Crystal & Symmetry & Method & Remark & Direction-averaged hole mass m_h (harmonic mean) [m0] \\
\hline
Ba₃SiSe₄O & R3m & DFT (PBEsol) & doubtful: two programs disagree under PBEsol & 1.367 \\
Sr3Sc2O5S & P4/mmm & r2SCAN+D3(BJ)-ATM & doubtful & 1.039 \\
Ag₂CdSiS₃Te & Cm & rev-vdW-DF2 & - & 0.795 \\
Fr₂AuScBr₂Cl₄ & I4/mmm & TASK & - & 1.004 \\